DFT results

* LaYRe₄Si₂C₂ (space group Amm2): PW91 (remark: doubtful: it includes the strain energy of another functional's geometry) mixing enthalpy with respect to Cmcm YRe₂SiC and Cmcm LaRe₂SiC 0.629 meV per atom